Calculated properties

At the DFT-HSE06 level, a regular Si–Si linkage near the (001) Si/SiO2 interface (model #2) (1.9 Å into the Si from interface 1, total charge 0, reaction: Si-Si + NH3 → Si-NH2 + H-Si) (remark: one path at one site in one model; an end point may not be fully relaxed; more than one step, with one saddle converged; not checked against measurements) shows an energy of the transition state relative to the neutral site alone and NH3 in the gas of 2.18 eV.